First-principles data

When CH3CH(CH2)CH3 ligand detachment from Rh(CH3CH(CH2)CH3)(CO)2* to give Rh(CO)2* and CH3CH(CH2)CH3* on the Al/Rh termination of RhAl(110) is calculated with harmonic transition-state theory on optB88-vdW//rev-vdW-DF2 (remark: the same calculation in rev-vdW-DF2 missed its lab check on barriers), the log10 of the forward rate constant in s⁻¹ (200 °C) is 7.2, the log10 of the forward rate constant in s⁻¹ (300 °C) is 8.2, the log10 of the forward rate constant in s⁻¹ (400 °C) is 8.9 and the log10 of the backward rate constant in s⁻¹ (300 °C, per site at unit coverages) is 5.5. When gaseous GeCl3(OSiMe3) (name: trichloro(trimethylsiloxy)germane) is calculated with PBE0-D3(BJ)//ωB97X-D3(BJ) (remark: not checked against measurements), the vertical ionization energy is 10.15 eV, the adiabatic ionization energy is 9.31 eV, the vertical electron affinity is 0.28 eV, the adiabatic electron affinity is 1.69 eV and the anion vertical detachment energy is 3.43 eV.